amorphous In-Ga-O with In:Ga = 1:1, O atom (neighbours In at 2.09 Å (which has 5 O), In at 2.13 Å (6 O), Ga at 2.19 Å (5 O), In at 2.23 Å (6 O)), defect-free, quenched sample 2, rearranged to a lower form, 1 eV broadening, energy scale calibrated to ZnO's measured peak by r2SCAN with a full core hole (remark: such values missed their lab check; a learned potential made the glass) -> O K-edge absorption threshold (taken at a cross-section of 0.25 Mb) 531.34 eV, E_centroid (O K-edge XAS, 528–548 eV) 538.44 eV, photon energy of the 1st of 2 absorption maxima at the oxygen K edge 532.9 eV, energy of the 2nd of 2 maxima in the oxygen K-edge X-ray absorption spectrum 539.7 eV
amorphous In-Zn-O with In:Zn = 1:3, O atom (neighbours Zn at 1.89 Å (which has 3 O), Zn at 1.95 Å (4 O), Zn at 1.97 Å (5 O), In at 2.14 Å (5 O); 2.17 Å from the defect) at an O vacancy (charge 0; the missing O was bonded to 1 In and 3 Zn; nearest metals In at 1.7 Å, Zn at 1.8 Å, Zn at 2.1 Å, Zn at 2.5 Å and In at 3.3 Å), 1 eV broadening, energy scale calibrated to ZnO's measured peak by r2SCAN with a full core hole (remark: such values missed their lab check; a learned potential made the glass; it may ionize in a larger cell) -> O K-edge absorption threshold (taken at a cross-section of 0.25 Mb) 531.75 eV, E_centroid (O K-edge XAS, 528–548 eV) 539.06 eV, photon energy of the 1st of 3 absorption maxima at the oxygen K edge 535.4 eV, energy of the 2nd of 3 maxima in the oxygen K-edge X-ray absorption spectrum 537.0 eV, oxygen K-edge NEXAFS peak position (3rd peak out of 3) 542.7 eV
amorphous In-Zn-O with In:Zn = 1:2, O atom (neighbours Zn at 1.96 Å (which has 4 O), Zn at 1.99 Å (4 O), In at 2.17 Å (6 O), Zn at 2.21 Å (5 O)), defect-free, quenched sample 1, 1 eV broadening, energy scale calibrated to ZnO's measured peak by r2SCAN with a full core hole (remark: such values missed their lab check; a learned potential made the glass) -> O K-edge absorption threshold (taken at a cross-section of 0.25 Mb) 531.53 eV, E_centroid (O K-edge XAS, 528–548 eV) 538.33 eV, photon energy of the 1st of 4 absorption maxima at the oxygen K edge 534.9 eV, energy of the 2nd of 4 maxima in the oxygen K-edge X-ray absorption spectrum 537.4 eV, oxygen K-edge NEXAFS peak position (3rd peak out of 4) 541.5 eV, E_peak (O K-edge XAS, peak 4 of 4) 545.2 eV
amorphous In-Ga oxide (In:Ga = 2:1), O atom (neighbours Ga at 1.86 Å (which has 5 O), Ga at 1.87 Å (6 O), In at 2.15 Å (6 O)), defect-free, quenched sample 4, 1 eV broadening, energy scale calibrated to ZnO's measured peak by LAK with a full core hole on r2SCAN geometries (remark: such values missed their lab check; a learned potential made the glass) -> O K-edge absorption threshold (taken at a cross-section of 0.25 Mb) 532.04 eV, E_centroid (O K-edge XAS, 528–548 eV) 539.10 eV, photon energy of the 1st of 2 absorption maxima at the oxygen K edge 533.7 eV, energy of the 2nd of 2 maxima in the oxygen K-edge X-ray absorption spectrum 541.4 eV
amorphous multicomponent oxide with In, Ga and Zn cations in a mole ratio of 5:1:3, O atom (neighbours Ga at 1.79 Å (which has 4 O), Zn at 1.92 Å (5 O), In at 2.20 Å (6 O)), defect-free, quenched sample 5, 1 eV broadening, energy scale calibrated to ZnO's measured peak by r2SCAN with half a core hole (remark: such values missed their lab check; a learned potential made the glass) -> O K-edge absorption threshold (taken at a cross-section of 0.25 Mb) 532.18 eV, E_centroid (O K-edge XAS, 528–548 eV) 538.79 eV, photon energy of the 1st of 2 absorption maxima at the oxygen K edge 535.0 eV, energy of the 2nd of 2 maxima in the oxygen K-edge X-ray absorption spectrum 538.8 eV
low-density non-crystalline InGaZnO4 (mass density 4.75 g/cm³), O atom (of those within 4 Å) whose 1s level changes most at an O vacancy (charge +2) by r2SCAN with half a core hole (remark: such values missed their lab check; a learned potential made the glass; some sites aren't minima in HSE06; some sites include a lasting rearrangement of the glass) -> arithmetic mean of the oxygen K-edge onsets of 36 sites (defined at 0.25 Mb, 1 eV spectral broadening, energy axis calibrated with the measured ZnO peak) 531.67 eV, minimum O K-edge absorption onset over 36 sites (cross-section threshold 0.25 Mb, 1 eV broadening, calibrated to the measured ZnO peak) 529.96 eV, 36-site maximum of the O K-shell photoabsorption threshold E_th (0.25 Mb crossing, 1 eV smearing, calibrated to the experimental ZnO peak position) 532.50 eV, standard deviation (1σ) of the O K-edge absorption onset over 36 sites 0.62 eV, mean O K-edge absorption threshold energy over the 3 sites coordinated to 2 Ga and 1 Zn (defined at 0.25 Mb, 1 eV broadening, energy axis calibrated on the measured ZnO peak) 532.20 eV, mean O K-edge absorption threshold energy over the 5 sites coordinated to 2 In and 1 Ga (defined at 0.25 Mb, 1 eV broadening, energy axis calibrated on the measured ZnO peak) 531.21 eV
amorphous Ga-Zn-O with Ga:Zn = 1:5, O atom (neighbours Zn at 1.91 Å (which has 4 O), Zn at 1.95 Å (4 O), Zn at 1.99 Å (4 O), Zn at 2.05 Å (4 O)), defect-free, quenched sample 7, 1 eV broadening, energy scale calibrated to ZnO's measured peak by LAK with a full core hole on r2SCAN geometries (remark: such values missed their lab check; a learned potential made the glass) -> O K-edge absorption threshold (taken at a cross-section of 0.25 Mb) 532.11 eV, E_centroid (O K-edge XAS, 528–548 eV) 538.50 eV, photon energy of the 1st of 3 absorption maxima at the oxygen K edge 534.3 eV, energy of the 2nd of 3 maxima in the oxygen K-edge X-ray absorption spectrum 536.6 eV, oxygen K-edge NEXAFS peak position (3rd peak out of 3) 545.7 eV
amorphous multicomponent oxide with In, Ga and Zn cations in a mole ratio of 4:1:1, O atom (neighbours Ga at 1.86 Å (which has 4 O), Ga at 1.95 Å (4 O), Zn at 2.05 Å (4 O), In at 2.26 Å (6 O)), defect-free, quenched sample 7, rearranged to a lower form, 1 eV broadening, energy scale calibrated to ZnO's measured peak by r2SCAN with a full core hole (remark: such values missed their lab check; a learned potential made the glass) -> O K-edge absorption threshold (taken at a cross-section of 0.25 Mb) 532.74 eV, E_centroid (O K-edge XAS, 528–548 eV) 538.79 eV, photon energy of the 1st of 2 absorption maxima at the oxygen K edge 534.6 eV, energy of the 2nd of 2 maxima in the oxygen K-edge X-ray absorption spectrum 539.2 eV